Computed values

Task: estimate the PBE result for the (112̄0) surface plane of rhombohedral Mo₆W (R3̄) (5.9 Å thick film) (remark: doubtful: it includes the strain energy of another functional's geometry).
Answer: surface energy 3.2 J/m2

Task: estimate the LDA result for the (112̄0) surface plane of rhombohedral TiKSe₂ (R3m) (5.6 Å thick film) (remark: doubtful: it includes the strain energy of another functional's geometry).
Answer: surface energy 0.5 J/m2

Q: What does LDA give for the (001) surface plane of cubic Co (Fm3̄m) (15.6 Å thick film) (remark: doubtful: it includes the strain energy of another functional's geometry)?
A: The surface energy is 3.2 J/m2.
As measured, Co (Fm-3m) has a mean surface energy of 2.282 J/m² (high temperature, near melting point).

Task: estimate the PET-OMat-S (machine-learned potential) result for the (112̄0) surface plane of rhombohedral CdHgSTe (R3m) (8.9 Å thick film).
Answer: surface energy 0.1 J/m2

Q: What does PBE+rVV10L give for the (010) surface plane of orthorhombic Pb₇La₃ (Cmmm) (13.0 Å thick film) (remark: doubtful: it includes the strain energy of another functional's geometry)?
A: The surface energy is 0.8 J/m2.

Task: estimate the PBE result for the (010) surface plane of gamma-AlH₃ (11.0 Å thick film) (remark: doubtful: it includes the strain energy of another functional's geometry).
Answer: surface energy 0.5 J/m2

Task: estimate the PBE result for the (010) surface plane of monoclinic TaLaBa₂O₆ (C2/m) (9.1 Å thick film).
Answer: surface energy 1.2 J/m2

Q: What does PBE give for the (010) surface plane of monoclinic SnGe₂STe₂ (Cm) (4.2 Å thick film)?
A: The surface energy is 0.2 J/m2.

Task: estimate the r2SCAN result for the (100) surface of TaW (Cmmm) (4.9 Å film) (remark: doubtful: it includes the strain energy of another functional's geometry).
Answer: surface energy 3.6 J/m2

Task: estimate the PBE result for the (110) surface plane of rocksalt LaP (12.7 Å thick film) (remark: doubtful: it includes the strain energy of another functional's geometry).
Answer: surface energy 1.2 J/m2

Task: estimate the PBEsol result for the (100) surface plane of tetragonal AlB₂N₃ (I4̄m2) (8.1 Å thick film).
Answer: surface energy 2.2 J/m2

Task: estimate the PBE result for the (010) surface of HfSnO4 (Pnc2) (4.9 Å film).
Answer: surface energy 1.7 J/m2